MgCdSSe (R3m) (lattice fixed to that of MgPbSSe) was studied in HSE06@PBE, where its calculated smallest direct gap equals 1.487 eV.
Sc2BN3 (Immm) was studied in GGA-PBE, where its calculated smallest direct gap equals 1.223 eV.
Within PBE0@PBE, SnGeC<sub>14</sub> (P-4m2) (at a pressure of 8 GPa) is found to have a calculated smallest direct gap of 3.538 eV.
Bi3Te2Se (P3m1) (-2.4% biaxial strain in the (0001) plane) was studied in HSE06@PBE (remark: doubtful: the step to a band edge, which was taken from another method's bands, may not hold here), where its calculated smallest direct gap equals 0.512 eV.